Calculated properties

We ran r2SCAN+rVV10 with HSE06 band edges on Pnma LaYO3(110) on P63cm YInO3(11-20) and found that its valence band offset Ev(film) − Ev(substrate) is 0.04 eV and its conduction band offset Ec(film) − Ec(substrate) is 2.83 eV.
When AlGaAs2(100) (P-4m2) [zincblende (110)]/copper aluminum diselenide (110) (I-42d) is calculated with HSE (remark: not checked against measurements), the valence band offset Ev(film) − Ev(substrate) is 0.53 eV and the conduction band offset Ec(film) − Ec(substrate) is -0.01 eV.
When Pm-3m SrTiO3(110) on F-43m ZnS(110) is calculated with r2SCAN+rVV10 with HSE06 band edges, the valence band offset Ev(film) − Ev(substrate) is -1.91 eV and the conduction band offset Ec(film) − Ec(substrate) is -1.97 eV.
When I4/mmm SrO2(001) on P41212 TeO2(100) is calculated with r2SCAN+rVV10 with HSE06 band edges, the valence band offset Ev(film) − Ev(substrate) is 1.09 eV and the conduction band offset Ec(film) − Ec(substrate) is 1.67 eV.
We ran r2SCAN+rVV10 with HSE06 band edges on magnesium titanate (01-12) (R-3)/aluminum nitride (11-20) (P6_3mc) and found that its valence band offset Ev(film) − Ev(substrate) is -1.31 eV and its conduction band offset Ec(film) − Ec(substrate) is -1.69 eV.
When silica(10-10) (P3_221)/tellurium trioxide (01-12) (R-3c) is calculated with r2SCAN+rVV10 with HSE06 band edges, the valence band offset Ev(film) − Ev(substrate) is 0.12 eV and the conduction band offset Ec(film) − Ec(substrate) is 4.84 eV.
We ran r2SCAN+rVV10 with dielectric-dependent hybrid r2SCAN band edges on germanium(110) (Fd-3m)/copper aluminum diselenide (110) (I-42d) (remark: not checked against measurements) and found that its valence band offset Ev(film) − Ev(substrate) is 1.38 eV and its conduction band offset Ec(film) − Ec(substrate) is -0.57 eV.
Experimentally, Te on CdS has a Schottky barrier for electrons of 1.1 eV. When P3121 Te(10-10) on F-43m CdS(100) is calculated with r2SCAN+rVV10 with HSE06 band edges, the valence band offset Ev(film) − Ev(substrate) is 1.05 eV and the conduction band offset Ec(film) − Ec(substrate) is -0.65 eV.
We ran r2SCAN+rVV10 on silver gallium selenide (110) (I-42d)/AlInP2(100) (P-4m2) [zincblende (110)], lattice match 2 (remark: this method missed its lab check) and found that its valence band offset Ev(film) − Ev(substrate) is 0.16 eV and its conduction band offset Ec(film) − Ec(substrate) is -0.82 eV.
We ran r2SCAN+rVV10 with HSE06 band edges on P63mc CuI(10-10) on I4/mmm Sm2O2Te(102) (remark: 4f levels left out) and found that its valence band offset Ev(film) − Ev(substrate) is -0.45 eV and its conduction band offset Ec(film) − Ec(substrate) is 0.12 eV.
We ran r2SCAN+rVV10 with dielectric-dependent hybrid r2SCAN band edges on I-42d CuInSe2(110) on P-4m2 AlInP2(112) [zincblende (110)], fit 2 (remark: not checked against measurements) and found that its valence band offset Ev(film) − Ev(substrate) is 0.44 eV and its conduction band offset Ec(film) − Ec(substrate) is -1.15 eV.
When cadmium sulfide (10-10) (P6_3mc)/silver aluminum selenide (101) (I-42d) is calculated with r2SCAN+rVV10 with HSE06 band edges, the valence band offset Ev(film) − Ev(substrate) is -0.31 eV and the conduction band offset Ec(film) − Ec(substrate) is -0.43 eV.
When aluminum fluoride (10-14) (R-3c)/potassium lutetium sulfide (10-14) (R-3m) is calculated with r2SCAN+rVV10 with HSE06 band edges, the valence band offset Ev(film) − Ev(substrate) is -6.28 eV and the conduction band offset Ec(film) − Ec(substrate) is 1.18 eV.
When P-4m2 HgCdTe2(112) [zincblende (110)] on I-42d AgAlSe2(101) is calculated with r2SCAN+rVV10 with HSE06 band edges, the valence band offset Ev(film) − Ev(substrate) is 0.85 eV and the conduction band offset Ec(film) − Ec(substrate) is -1.03 eV.
When tantalum(V) nitride (001) (Cmcm)/distrontium silicide (001) (Pnma) is calculated with r2SCAN+rVV10 with HSE06 band edges, the valence band offset Ev(film) − Ev(substrate) is -2.08 eV and the conduction band offset Ec(film) − Ec(substrate) is -0.63 eV.
We ran r2SCAN+rVV10 with HSE06 band edges on R3m InGaZnO4(11-20) on I4mm Pb2ZrTiO6(110) [perovskite (100)] and found that its valence band offset Ev(film) − Ev(substrate) is -0.69 eV.